First-principles data

formula, system, method, remark, C_Q (e²qQ/h) of ¹⁷O [MHz], quadrupole asymmetry parameter η
amorphous indium gallium oxide with an atomic In:Ga ratio of 1:5, "O atom (of a hydroxyl; neighbours Ga at 1.92 Å (which has 5 O), In at 2.12 Å (5 O); H at 0.968 Å; 0.97 Å from the defect) at an O vacancy holding two H (charge +2; as one H on metal and a hydroxyl; the missing O was bonded to 3 Ga; nearest metals Ga at 1.9 Å, Ga at 1.9 Å, Ga at 3.1 Å, Ga at 3.8 Å and Ga at 3.9 Å)", HSE06 on r2SCAN geometries, "such values missed their lab check; a learned potential made the glass; the sign means little, as η is near 1", -5.89, 0.98